{"formula": "TiPd7", "sg": "I4/mmm, #139", "case": "(100) face, 5.8 Å thick film", "xc": "HSE", "remark": "doubtful: it includes the strain energy of another functional's geometry", "specific surface energy [J/m2]": 1.72}
{"formula": "FeCo5Zn2", "sg": "I4/mmm, #139", "case": "(100) face, 3.9 Å thick film", "xc": "GGA-PBEsol", "specific surface energy [J/m2]": 2.17}
{"formula": "Ta3C2", "sg": "R-3m", "case": "(11-20) surface, 10.9 Å film", "xc": "GGA-PBEsol", "specific surface energy [J/m2]": 3.77}
{"formula": "TaSi2C3", "sg": "Cmc21", "case": "(110) surface, 4.9 Å film", "xc": "r²SCAN", "specific surface energy [J/m2]": 2.41}